Simulation summary

Q: What does PBEsol on r²SCAN+rVV10 geometries give for a BaTiO3–BaSnO3 perovskite superlattice with (110) orientation (2 and 2 cation planes in turn, stress-free, space group Pma2, pseudocubic axes a ≤ b) (remark: not checked against measurements)?
A: The average Born effective charge of Sn along the a axis is 4.87 e, the mean Born charge of tin in the b direction is 4.87 e, the avg. Sn Born effective charge (BEC, cc component) is 4.48 e, the average Born effective charge of O along the a axis is -2.76 e, the mean Born charge of oxygen in the b direction is -2.76 e and the avg. O Born effective charge (BEC, cc component) is -2.57 e.